{"compound": "bare Ta(110) surface", "system": "O atom (bonded to 3 Ta of the surface) of reacted OH (split into O (on Ta) and H (on Ta)), areal coverage of 0.81 per square nanometer", "method": "r2SCAN+rVV10", "remark": "other products may be lower", "shortest bond length O-Ta (to the surface) [Å]": 2.01, "longest bond length O-Ta (to the surface) [Å]": 2.06, "height above the adsorbate-free surface's top heavy atom [Å]": 1.1}